Simulation summary

vdW-DF-C09 predicts that nitrogen replacing oxygen (N_O) (next to 3 Ge) in TiGeO4 (space group #47) (doped with 6.25% nitrogen) has a computed largest spacing between adjacent energy levels near the Fermi level of 0.763 eV and a computed HOMO-LUMO gap of 0.763 eV.

r2SCAN+D3(BJ) gives La2Ag2O5 (space group #12) a mean atomic volume of 15 A^3/atom.

r2SCAN meta-GGA predicts that the (110) surface of Mg4ZrZn5 (space group P4/mmm) (6.8 Å film) (remark: doubtful) has a density of states within about 0.2 eV of the Fermi energy of 0.499 states/eV per atom.

DFT (PBEsol) predicts that a neutral B interstitial in Al5Ge (space group Cmmm) (36-atom cell) has a density of states within about 0.4 eV of the Fermi energy of 0.393 states/eV per atom.